Calculations on TaSSe (space group P-3m1) (P-3m1 order with 10% unlike pairs) with SevenNet-0 (machine-learned potential) (remark: doubtful: it includes the strain energy of another functional's geometry) yield an energy relative to the P63mc order of 2.014 meV/atom.
Calculations on In3PAs2 (space group P3m1) (P3m1 order with 17% unlike pairs) with GFN1-xTB (tight binding) yield an energy relative to the P63mc order of 2.414 meV/atom.
With optB86b-vdW, we obtain for WSeTe (space group P-3m1) (P-3m1-ordered, unlike-pair fraction 25%) (remark: doubtful: it includes the strain energy of another functional's geometry) an energy relative to the P63mc order of 4.505 meV/atom.
With r²SCAN+D3(BJ), we obtain for Ga3PAs2 (space group P3m1) (P3m1-ordered, unlike-pair fraction 33%) (remark: doubtful: it includes the strain energy of another functional's geometry) an energy relative to the P63mc order of -0.020 meV/atom.
With PET-MAD-S 1.6 (machine-learned potential), we obtain for WMo3N4 (space group P2/m) (remark: doubtful: the cells may differ in a second way, such as a distortion that only some of them made, so their differences needn't come from the stated change) an energy relative to the P63mc order of 21.64 meV/atom.
Calculations on WSSe (space group P-6m2) (P-6m2 order with 30% unlike pairs) with PET-OMAD-S+D3(BJ) (machine-learned potential) yield an energy relative to the P63mc order of 7.439 meV/atom.
With GGA-PBE, we obtain for TaGeC2 (space group P3m1) (P3m1 order with 38% unlike pairs) (remark: doubtful: it includes the strain energy of another functional's geometry) an energy relative to the P63mc order of -43.02 meV/atom.
Calculations on GaAl2N3 (space group P3m1) (P3m1-ordered, unlike-pair fraction 33%) with PET-OMat-S (machine-learned potential) yield an energy relative to the P63mc order of 0.025 meV/atom.
With WC, we obtain for HfTiSbP (space group P-6m2) (P3m1-ordered, unlike-pair fraction 5%) (remark: doubtful: it includes the strain energy of another functional's geometry) an energy relative to the P63mc order of 8.058 meV/atom.
Calculations on WAsBr (space group P-6m2) with MACE-MPA-0 (machine-learned potential) (remark: doubtful: it includes the strain energy of another functional's geometry) yield an energy relative to the P63mc order of 16.17 meV/atom.
Calculations on ZrSiC2 (space group P3m1) (P3m1-ordered, unlike-pair fraction 25%) with GGA-PBE yield an energy relative to the P63mc order of -65.11 meV/atom.
With BLYP, we obtain for NbSiC2 (space group P3m1) (P3m1-ordered, unlike-pair fraction 38%) (remark: doubtful: it includes the strain energy of another functional's geometry) an energy relative to the P63mc order of -49.48 meV/atom.